DFT results

According to DFT-HSE06, a sheet of Si6As5P (remark: doubtful: it includes the strain energy of another functional's geometry) has an enthalpy of mixing from the two-dimensional end members SiP and SiAs of the same structure type of 2.942 meV/atom.
At the PET-OMAD-S (machine-learned potential) level, a 2D sheet of Si₃AsP₂ shows an enthalpy of mixing from the two-dimensional end members SiP and SiAs of the same structure type of 3.729 meV/atom.
At the DFT-PBE level, a 2D sheet of Si₂AsP shows an enthalpy of mixing from the two-dimensional end members SiP and SiAs of the same structure type of 4.289 meV/atom.
At the DFT (LDA) level, a 2D sheet of Si₃As₂P (remark: doubtful: it includes the strain energy of another functional's geometry) shows an enthalpy of mixing from the two-dimensional end members SiP and SiAs of the same structure type of 5.538 meV/atom.